When Hf3GeO8 [I-42m] is calculated with HSE06, the theoretical VBM–CBM gap is 6.38 eV.